Simulation summary

compound  symmetry  theory  remark  formation energy referenced to the Pmm2 phases of Be2Cd2Se3Te and Be2Zn2Se3Te [meV atom⁻¹]
ordered BeZn0.5Cd0.5Se1.5Te0.5  Pmm2, no. 25  PBE+D3(BJ)  doubtful: it includes the strain energy of another functional's geometry  8.000